Computed values

crystal & space group & method & remark & result \\
\hline
Mg$_2$TaS$_3$ (magnesium tantalum sulfide) & P-3m1 & DFT-LDA & - & electronic DOS in a window of about ±0.2 eV centered on the Fermi energy 0.255 states/eV per atom \\
CdGePAs & C2 & GGA-PBEsol & - & E − E(Cc ordering) 3.327 meV/atom \\
Na$_2$Ni$_5$Ge$_4$O$_{14}$ & P-1 & PBE+U & - & largest local spin magnetic moment μ$_{spin}$ 1.800 Bohr magnetons \\
HfCr3N2 & P4mm & rSCAN & doubtful & electronic DOS in a window of about ±0.2 eV centered on the Fermi energy 0.396 states/eV per atom; spin polarization ratio near the Fermi energy -4.80 %; largest local spin magnetic moment μ$_{spin}$ 2.925 Bohr magnetons \\